compound	space group	method	result
PdAu2O4	P4/ncc	r²SCAN	interband ε2 (3 eV) 10; interband ε2 (5 eV) 4.8
CaSc4Se5	C2/m	r²SCAN	interband ε2 (0.5 eV) 25; interband ε2 (0.75 eV) 47; interband ε2 (1 eV) 27; interband ε2 (1.25 eV) 11; interband ε2 (1.5 eV) 5.7; interband ε2 (2 eV) 2.4
LaRhPtGa2	P4/nmm	r²SCAN	interband ε2 (0.5 eV) 50; interband ε2 (0.75 eV) 47; interband ε2 (1 eV) 45; interband ε2 (1.25 eV) 34; interband ε2 (1.5 eV) 24; interband ε2 (2 eV) 16
tetragonal titanium nickel germanide Ti₅Ni₂Ge	I4/mcm	r²SCAN	interband ε2 (3 eV) 18; interband ε2 (5 eV) 9.3